Simulation summary

RbRuS2O8 [No. 12] by HSE06 hybrid DFT → calculated band gap 2.41 eV
BaSr2As6 [Cmmm] by HSE06 hybrid DFT → calculated band gap 0.00 eV
InHgLiF6 [No. 102] by r2SCAN meta-GGA → calculated band gap 3.00 eV
Cs3ErP2O8 [No. 164] by HSE06 hybrid DFT (remark: 4f levels left out) → calculated band gap 6.66 eV
Cu2Al6O17B4 [No. 8] by HSE06 hybrid DFT → calculated band gap 4.13 eV
CsNpO4 [P4/mmm] by HSE06 hybrid DFT → calculated band gap 2.47 eV
ScCuSrTe2Se [No. 63] by HSE06 hybrid DFT → calculated band gap 1.04 eV
SnU2Na2Se6 [No. 12] by HSE06 hybrid DFT → calculated band gap 1.74 eV